Simulation summary

IrPtNi₂Al₄ (I4mm, #107), (100) slab, 6.1 Å thick
functional: HSE06
work function Φ: 4.96 eV

SrYAgSSe₂ (Cmcm, #63), (110) slab, 7.8 Å thick
functional: HSE03
ionisation energy: 5.47 eV

Al2NP (P3m1), Sn substituting for P (site 2 of 2), 1 in 8
functional: LDA
remark: doubtful: it includes the strain energy of another functional's geometry
substitution energy: 2.67 eV

BeZnTe₂ (Pmc2₁, #26)
functional: HSE06
theoretical bandgap energy: 2.40 eV

6H-ZnS (P63mc), Hg substituting for Zn (site 1 of 3), 4.17% Hg
functional: r2SCAN
theoretical largest gap near EF: 2.429 eV
theoretical HOMO-LUMO gap: 2.429 eV
observed: undoped ZnS (6H, P63mc): band gap = 3.84 eV

V₂PdAgS₄ (P3̄m1, #164), neutral point defect Pd_{S} (next to 1 Ag and 3 V), 32-atom cell, μi = μi(pure element)
functional: PBEsol
formation energy: 3.34 eV

SrScPO (Pmc2₁, #26), neutral point defect V_{O}, 32-atom cell, μi = μi(pure element)
functional: r2SCAN
formation energy: 7.03 eV

2H-BaNiO3 (P63/mmc), Br substituting for O, 5.56% Br
functional: GW (G₀W₀@r2SCAN)
theoretical HOMO-LUMO gap: 0.876 eV

Sc₃ZrO (Cm, #8), neutral point defect V_{Zr} (12-fold site), 30-atom cell, μi = μi(pure element)
functional: PBEsol
formation energy: 2.17 eV

RuFeSi (Cmcm, #63), (100) slab, 3.8 Å thick
functional: PBEsol
remark: doubtful
electronic DOS in a window of about ±0.2 eV centered on the Fermi energy: 1.242 states/eV per atom

K2FeNiCl6 (C2)
functional: SevenNet-0 (machine-learned potential)
ΔHf: -1.24 eV atom⁻¹

LaPd₂Au (Pmma, #51), (001) slab, 20.5 Å thick
functional: r2SCAN+SOC
work function Φ: 3.88 eV

IrRh2Pt (R-3m)
functional: PBEsol
bulk elastic modulus: 314 GPa

MnFe3CoPd2Ni (C2/m)
functional: HISS
highest spin moment of any atom: 4.201 μ_B

NiSiGe (P4/mmm, #123)
functional: PBEsol
theoretical bandgap energy: 0.00 eV

ZrCuSiP (P4/nmm), neutral Zr vacancy, 32-atom cell
functional: PBEsol
electronic DOS in a window of about ±0.4 eV centered on the Fermi energy: 0.274 states/eV per atom

Ti₂WCo₉ (R3m, #160), neutral point defect Ti_{Co} (site 2 of 3), supercell of 36 atoms
functional: r2SCAN
electronic DOS in a window of about ±0.4 eV centered on the Fermi energy: 0.898 states/eV per atom

MgZn₇O₈ (Cm, #8)
functional: PBEsol
theoretical largest gap near EF: 0.944 eV
theoretical HOMO-LUMO gap: 0.944 eV

Pt2PdAl (Fmmm)
functional: HSE06
electronic DOS in a window of about ±0.4 eV centered on the Fermi energy: 0.411 states/eV per atom

Ru₅Ni₃ (P3m1, #156)
functional: r2SCAN
ΔHf: 0.12 eV atom⁻¹

Sc₄Al₄SO₁₁ (P1, #1), dopant pair: middle
functional: r2SCAN+D3(BJ)
E_int of the pair (< 0 for attraction): -0.678 eV

MnPt₂Al, (110) surface slab, about 12 Å thick, with zinc in place of the outermost aluminum
functional: r2SCAN
work function Φ: 4.65 eV

Fe2Pd8Au (C2/m), (100) surface, 13.2 Å film
functional: HSE12
electronic DOS in a window of about ±0.2 eV centered on the Fermi energy: 0.261 states/eV per atom
highest spin moment of any atom: 3.914 μ_B

Y₂AlCoIr₂ (C2/m, #12)
functional: MACE-MPA-0 (machine-learned potential)
ΔHf: -0.73 eV atom⁻¹